DFT results

[r2SCAN+rVV10] Rb3TlAu6Se5 [P31m]: average volume per atom = 30.2 Å^3/atom
[DFT (r2SCAN)] Hf6Ru5Rh [Immm]: average Bader charge of Hf = 1.58 e, average Bader charge of Ru = -1.57 e, average Bader charge of Rh = -1.58 e
[DFT (r2SCAN)] Y2Ni2Zn [C2/c] (remark: metallic, and in good metals electrons carry most of the heat): bulk/shear modulus ratio = 3.03, longitudinal wave velocity = 4.46 km s⁻¹, transverse sound velocity = 2.13 km s⁻¹, mean acoustic wave velocity = 2.40 km s⁻¹, Debye temperature = 271 K, minimum lattice thermal conductivity κ_min = 0.70 W/mK
[DFT (r2SCAN)] Sc2ZrGa2 [P4/mbm]: hyperbolic bandwidth = 0.00 eV, mean ε2 over 800–2500 nm (interband only, no Drude term) = 28
[DFT (r2SCAN)] Sc3Rh4P4 [Immm]: minimum rhodium–phosphorus bond distance d_min = 2.30 Å, minimum scandium–phosphorus bond distance d_min = 2.78 Å
[r2SCAN+rVV10] Ba3Ga2Sb4 [C2/m]: minimum gallium–antimony bond distance d_min = 2.71 Å, minimum barium–antimony bond distance d_min = 3.45 Å
[hybrid DFT (HSE06)] Mg14MnVO16 [Pmmm]: calculated band gap = 2.98 eV
[r2SCAN+rVV10] CeTe [Pm-3m]: N_5d(EF) of Ce in states/(eV·Ce atom) = 0.42, N_4f(EF) of Ce in states/(eV·Ce atom) = 0.88, N_5s(EF) of Te in states/(eV·Te atom) = 0.001, N_5p(EF) of Te in states/(eV·Te atom) = 0.033
[r2SCAN+rVV10] K3SnGe2Br9 [P-3m1]: n-type DOS effective mass = 0.62 m₀, effective density of states in the conduction band at 300 K = 1.2e+19 cm⁻³, energy of the next conduction band above the lowest one = 0.00 eV, effective mass of a hole (m*h) = 0.052 m₀, valence-band density-of-states effective mass = 0.046 m₀, valence band effective density of states Nv at 300 K = 2.5e+17 cm⁻³
[DFT (r2SCAN)] PtIn4 [P4/mmm]: unscreened intraband plasma energy = 6.90 eV, minimum principal-axis bare plasma energy ħω_p,min = 6.76 eV, lowest bulk plasmon energy = 11.68 eV, −ε′/ε″ (633 nm) = 0.48, percentage of solar radiation absorbed by an opaque slab = 28 %, visible transmittance T_vis at a film thickness of 10 nm = 22 %
[DFT (r2SCAN)] BiCoS2 [R-3m]: unscreened intraband plasma energy = 5.15 eV, minimum principal-axis bare plasma energy ħω_p,min = 1.21 eV, lowest bulk plasmon energy = 19.68 eV, interband absorption edge = 0.41 eV, percentage of solar radiation absorbed by an opaque slab = 44 %, visible transmittance T_vis at a film thickness of 10 nm = 27 %
[DFT (r2SCAN)] W5N6 [P63/mcm]: average volume per atom = 10.5 Å^3/atom
[DFT (r2SCAN)] LaY2Cu3 [P4/mmm]: E_form = -0.18 eV/atom
[r2SCAN+U+rVV10 shifted to the HSE06 gap] KCaVCl6 [P-31c]: ordinary index no at 589 nm (E ⊥ c) = 1.72, refractive index at 589 nm for light polarized along c = 1.70
[DFT (r2SCAN)] La3Co4Al2 [C2/m]: electron occupation of the 3p subshell per aluminum atom = 2.4, Al 3p-band center vs. EF (occupied states) = -2.37 eV
[r2SCAN+U] NiInO3 [Pnma]: Ni magnetic moment = 1.16 μ_B
[DFT (r2SCAN)] SrTiN2 [P4/nmm]: average Bader volume per Sr atom = 17.5 Å³, average Bader volume per Ti atom = 7.9 Å³, average Bader volume per N atom = 16.3 Å³
[DFT (r2SCAN)] CaAg3In2 [Cmcm]: lightness in the CIE L*a*b* color space = 88, CIE a* = -1, CIELAB b* = 2, CIELAB chroma = 2
[DFT (r2SCAN)] Sr3RhPd [P21/c]: E_form = -0.33 eV/atom
[DFT (r2SCAN)] BaCaSi [P-62m]: unsigned quadrupole coupling constant (QCC) of Ca = 1.63 MHz, highest nuclear quadrupole resonance frequency of calcium = 0.350 MHz
[DFT (r2SCAN)] Ba(SCN)2 (barium thiocyanate) [C2/c]: r²SCAN energy gap without spin-orbit interaction = 4.36 eV
[DFT (r2SCAN)] Tl3F4 [R-3m]: electron occupation of the 6s subshell per thallium atom = 1.6, barycentre of the filled part of the Tl 6s band referenced to the valence band edge Ev = -2.50 eV, electron occupation of the 6p subshell per thallium atom = 0.5, barycentre of the filled part of the Tl 6p band referenced to the valence band edge Ev = -2.84 eV, electron occupation of the 2p subshell per fluorine atom = 5.6, barycentre of the filled part of the F 2p band referenced to the valence band edge Ev = -2.67 eV
[r2SCAN+U] K2MgFeCl6 [C2/m]: n-type DOS effective mass = 4.8 m₀, effective density of states in the conduction band at 300 K = 2.6e+20 cm⁻³, spacing of the two lowest conduction bands in the spin channel of the CBM = 0.02 eV, effective mass of a hole (m*h) = 5.0 m₀, valence-band density-of-states effective mass = 5.7 m₀, valence band effective density of states Nv at 300 K = 3.4e+20 cm⁻³
[DFT (r2SCAN)] CaGa2(SeO3)4 [P-1]: minimum selenium–oxygen bond distance d_min = 1.69 Å, minimum gallium–oxygen bond distance d_min = 1.92 Å, minimum calcium–oxygen bond distance d_min = 2.44 Å
[r2SCAN+rVV10] CsNaPuBr6 [P-31c]: magnetization = 0.13 T
[r2SCAN+U] CaNiPtO4 [Imma]: stiffness coefficient c44 = 55.8 GPa, stiffness coefficient c55 = 55.6 GPa, stiffness coefficient c66 = 0.0 GPa
[DFT (r2SCAN)] MgIn9Ga2 [P4/mmm]: optical absorption per unit volume of a small spherical particle in water between 400 and 700 nm = 3.2 μm²/μm³, optical absorption per unit volume of a small spherical particle in water between 700 and 1350 nm = 0.90 μm²/μm³
[r2SCAN+rVV10] C4H4N6S2 [C2/c]: electron mass in a direction 17° away from the perpendicular to the b–c plane = 4.3 m₀, electron mass parallel to the b-axis = 21 m₀
[DFT (r2SCAN)] Cs5Hg19 [I4/m]: shear modulus of elasticity = 5.0 GPa, Young's modulus = 13.7 GPa, ν = 0.36, D_calc = 9.26 g/cm^3, incompressibility K = 16.6 GPa, Ranganathan–Ostoja-Starzewski anisotropy index = 0.23
[DFT (r2SCAN)] TaW2Mo [F-43m]: Drude plasma energy ħΩ_p = 6.92 eV, vF,rms = 8.30 ×10⁵ m/s, electrical resistivity times electron MFP = 9.30 ×10⁻¹⁶ Ω m²
[r2SCAN+rVV10] Y2H2IBr3 [P3m1]: conduction-band effective mass = 1.20 m₀
[r2SCAN+rVV10] RbInHfCl6 [P-31c]: energy above the convex hull = 71 meV/atom, cohesive energy per atom = 3.97 eV/atom, D_calc = 3.48 g/cm^3, E_form (SOC) = -1.961 eV/atom